Computed values

- BaCrSeO6 (C2): TPSSh calculated widest gap near the Fermi level 1.696 eV, calculated gap between filled and empty levels 1.696 eV, largest spin moment on one atom 1.934 μB
- strontium triarsenide (C2/m, No. 12), substitutional P on the As site (3-fold site), substituted fraction x = 1/48: rMS-RPBEl density of states within about 0.4 eV of the Fermi level 0.100 states/eV per atom